First-principles data

Within RPBE-D3//r2SCAN+rVV10, SiMe3(NHSiMe3) adsorbed on bare Si0.5Ge0.5(100), with buckled dimers (p(2×2)) (molecularly adsorbed at 0.82 per nm²) (remark: the same calculation in r2SCAN+rVV10 missed its lab check; one random arrangement of the alloy) is found to have an adsorbate binding energy E_b (more negative = stronger binding) of -0.59 eV. an unsaturated bond on a Si atom bonded to three other Si atoms, close to the interface of HfO₂ on Si(001) (0.6 Å into the Si from interface 1, the upper (001) face of Si against HfO2, total charge 0, reaction: Si-H → bare Si + H in a nearby bond) was studied in r²SCAN (remark: one path at one site in one model; the same calculation in HSE06 missed its lab check), where its E_a (forward) equals 2.29 eV. An O atom (bonded to 1 In and 2 Ga; 2.73 Å from the defect) at an O vacancy (charge +2; the missing O was bonded to 3 In; nearest metals In at 2.2 Å, In at 2.3 Å, In at 2.4 Å, Zn at 2.8 Å and Ga at 3.4 Å) in a-InGaZnO₄ model prepared by cooling at 3 K/ps was studied in r²SCAN (remark: not checked against measurements; a learned potential made the glass; includes a lasting rearrangement of the glass; without the cell's charged background, about 0.2 eV higher per unit of positive charge; with the core hole its sign may differ), where its ΔE_B(O 1s, initial state) with respect to the pristine-film O average equals 0.52 eV and its O 1s binding energy shift in the initial-state approximation, relative to the same atom without the defect equals -0.09 eV. Within r²SCAN, an In atom (bonded to 5 O; 3.29 Å from the defect) at interstitial H (charge -1; as a hydroxyl; nearest metals Zn at 2.4 Å, In at 2.6 Å, In at 2.6 Å, In at 3.0 Å and In at 3.0 Å) in amorphous indium gallium zinc oxide with an atomic ratio of In:Ga:Zn = 4:2:3 (remark: not checked against measurements; a learned potential made the glass; it may ionize in a larger cell; metals trap two of the electrons, and in HSE06 such forms are almost never as stable as charge +1; includes a lasting rearrangement of the glass; without the cell's charged background, about 0.2 eV higher per unit of positive charge; with the core hole its sign may differ) is found to have a ΔE_B(In 1s, initial state) with respect to the pristine-film In average of -0.13 eV and an In 1s binding energy shift in the initial-state approximation, relative to the same atom without the defect of -0.03 eV. Within r2SCAN+rVV10 on rescaled rev-vdW-DF2 geometries, a single nickel atom substituted into the copper lattice 1.2 Å beneath the (110) face (remark: the same calculation in rev-vdW-DF2 missed its lab check on pure metals) is found to have a Ni-for-Cu replacement energy (reference states: ferromagnetic solid for Ni, elemental solid for Cu) of 0.10 eV and a seg. energy (ref. like site at depth 3.7 Å, negative favors this site) of 0.09 eV. Within B2GP-PLYP-D3(BJ)//ωB97X-D3(BJ), the gas-phase dissociation OsF3 → OsF2 + F (remark: not checked against measurements) is found to have a bond dissociation energy at 0 K of 3.73 eV. Bis(cyclopentadienyl)dimethylhafnium adsorbed on a full inhibitor layer of aniline (bound by aniline + OH* → C6H6N* + H2O; 4.2 per nm²), less one molecule per cell, on amorphous HfO2 with 6.7 OH per nm² (1.19 nm² cell, gas at 10 Pa) was studied in transition-state theory on ωB97M-V//r2SCAN+rVV10 (remark: not checked against measurements; one patch of a glass that a learned potential made; with estimated vibrations), where its log₁₀ of the equilibrium fractional surface coverage of the undissociated molecule at 250 °C, reactions excluded equals -5.9. Within HSE06-D3//r2SCAN+rVV10, (benzene)(1,3-cyclohexadiene)ruthenium adsorbed on Si(100)-(2×1), with one Cl on each dimer atom (coverage 0.85 per nm², intact) (remark: not checked against measurements; the gap nearly closes, so it's sensitive to the cell and method) is found to have an adsorbate binding energy E_b (more negative = stronger binding) of -0.61 eV. CdZrO₃ crystallized in a perovskite lattice (R3c, fully optimized at zero pressure, pseudocubic axes ordered a ≤ b ≤ c, single-domain fixed-cell response at 0 K) was studied in PBEsol (remark: not checked against measurements), where its smallest eigenvalue of the static dielectric tensor equals 25.9, its second-largest principal static dielectric constant equals 25.9 and its maximum static dielectric eigenvalue ε_max equals 34.1. Within DLPNO-CCSD(T)/CBS//B3LYP-D4 plus ωB97M-V/SMD solvation, the rupture of the Si–Cl bond in SiH₃-Cl by hydrolysis in aqueous medium with HF as promoter (plus 3 explicit H2O, etchant conc. 1 M, proceeding associatively) (remark: this method missed its lab check; the change with temperature is unreliable) is found to have a log10 of the Eyring rate constant per bond (s⁻¹) at 80 °C and 1 M etchant of 4.8. Within rev-vdW-DF2, the reaction Rh(acac)(CO)2* + H* → Rh(CO)2* + Hacac* on Si-terminated MnP-type RhSi(011) (axes b < a < c) (Hacac: acetylacetone (enol), acac: acetylacetonate) (remark: this method puts whole depositions too far uphill) is found to have a reaction energy E_rxn, non-interacting separate adsorbates of -0.41 eV. Within B2GP-PLYP-D3(BJ)//ωB97X-D3(BJ), the polar dissociation of an isolated Se(CF₃)₂ molecule to Se(CF₃)⁻ and CF₃⁺ by electron impact (remark: not checked against measurements) is found to have an E_th (thermochemical, 0 K) of 8.75 eV. The band of the Al-O stretch of OH bonded to two Al (mixed with the bend of OH bonded to two Al; motion of the slab's own bonds; the higher in wavenumber of 2 such; one mode per cell) at the reacting site after the step O-H* + MoOCl4 → O-MoOCl3* + HCl on hydroxylated α-Al2O3(0001), with 15.3 bridging OH per nm² (1.4 nm² cell) was studied in PBEsol (remark: the product may have lower forms), where its avg. bond length (stretching bonds) equals 1.787 angstrom. The reaction Hf(NMe2)4 → C8H23HfN4* + H* (by C-H scission; Hf(NMe2)4 = tetrakis(dimethylamido)hafnium) at a full inhibitor layer of butylphosphonic acid (bound by BuPO3H2 → PC4H10O3* + ½ H2; 5.4 per nm²) on clean tungsten (110) surface (surface cell area 1.48 nm², p = 10 Pa) was studied in transition-state theory on optB88-vdW//r2SCAN+rVV10 (remark: not checked against measurements; a structure isn't fully relaxed; from a constrained structure, not a true saddle; with estimated vibrations), where its base-10 logarithm of the unimolecular rate constant from the adsorbed state in s⁻¹ at 250 °C equals -76.2. Within LAK on r2SCAN geometries, an O atom (bonded to 1 In, 1 Ga and 1 Zn; to 1 In, 1 Ga and 2 Zn without the defect; 3.14 Å from the defect) at interstitial H (charge +1; as a hydroxyl; nearest metals Zn at 2.2 Å, Zn at 2.5 Å, Zn at 2.5 Å, In at 2.7 Å and Zn at 3.1 Å) in amorphous indium gallium zinc oxide with an atomic ratio of In:Ga:Zn = 1:1:2 (remark: such values missed their lab check; a learned potential made the glass) is found to have a ¹⁷O quadrupole coupling C_Q (eQV_zz/h) of 3.74 MHz. the gas-phase dissociative ionization e⁻ + RuCp(SiH3)(CO) → Ru(SiH3)(CO)⁺ (rearranged) + Cp + 2 e⁻ was studied in ωB97M-V//ωB97X-D3(BJ) (remark: not checked against measurements), where its E_th (thermochemical, 0 K) equals 11.33 eV. CH₃N(CH₃)CHC(CH₃)O adsorbed on δ-Ni₂Si(100) (b < a < c setting) with Ni termination was studied in r2SCAN+rVV10//rev-vdW-DF2 (remark: the same calculation in rev-vdW-DF2 missed its lab check), where its reaction energy of formation from gaseous CH₄, H₂O, NH₃ and H₂ equals 4.07 eV. Within LAK + Boltzmann transport with a constant mean free path, Mg3Ni2Ga (Fd-3m) (r2SCAN structure) (remark: the same calculation in r2SCAN missed its lab check) is found to have a normal Hall coefficient at 295 K (low field, negative for n-type conduction) of -0.446 ×10⁻¹⁰ m³/C. Within LDA, B-doped wurtzite GaN with B on 8.33% of cation sites ((0001) epitaxial film, 0% biaxial strain, alloy modeled by one Ga₄₄B₄N₄₈ SQS, polarization reversal of 48 formula units along the lowest path found without constraints) (remark: not checked against measurements) is found to have a transition-state energy for polarization switching, relative to the initial polar state of 119.2 meV per formula unit. Within r2SCAN+rVV10, La-doped wurtzite Al₀.₆₇Sc₀.₃₃N with La on 8.33% of cation sites ((0001) film, biaxial strain ε = 0%, one quasi-random cation arrangement in an Al₂₈Sc₁₆La₄N₄₈ cell) (remark: this method missed its lab check) is found to have an electromechanical coupling factor kt² of 16.7 %. an O vacancy filled by one H in amorphous In₂O₃ (mean over 4 sites with 3 In around the site, Fermi level at the conduction band minimum, against ½O2 and ½H2) was studied in HSE06 (remark: a learned potential made the glass; not checked against measurements; some of its traps are shallow in r2SCAN, and may ionise in a larger cell), where its E_f (q = -1) equals 4.48 eV. Within r2SCAN+rVV10 with spin–orbit coupling, a cross-layer V_S–V_S divacancy in free-standing monolayer 1T-PtS₂ (remark: an unsure charge correction; such values missed their lab check) is found to have a (2+/+) charge transition level above the VBM of -0.71 eV, a (2+/+) charge transition level below the CBM of 2.72 eV and an absolute (+2/+1) transition level (vacuum level = 0) of -7.31 eV. 4H hexagonal NaTaO3 (stress-free) was studied in LDA (remark: not checked against measurements; the 4H hexagonal cell's phonons weren't tested), where its relative phase energy E − E(perovskite) equals 710.9 meV per formula unit. Within r²SCAN, a neutral Al vacancy in cubic RuAl (Pm3̄m) (remark: not checked against measurements; the vacancy wasn't relaxed in its final electronic state; the vacancy reconstructs) is found to have a formation energy relative to bulk Al of 3.77 eV.